Calculated properties

Calculations on Au$_2$ScInO$_4$ (R$\bar{3}$m, No. 166) with r2SCAN+rVV10 yield a bulk modulus B of 150 GPa. With r2SCAN+rVV10, we obtain for Ba5Ru2O9I2 (R-3m) a largest local moment of 1.39 μB, a μ$_{0M}$ of 0.00 T and an energetic preference for ferromagnetism over the lowest-lying alternative ordering of -81 meV per magnetic atom. With r2SCAN, we obtain for the (131) Pt$_{11}$Ge$_6$ surface (C222, No. 21) a surface energy of 0.99 J m⁻². Calculations on Ru$_2$TaIn (Fm$\bar{3}$m, No. 225) with r2SCAN yield a density of 13.05 g/cc, a ΔE vs. competing phases of -80 meV per atom and an atomisation energy per atom of 6.15 eV/atom.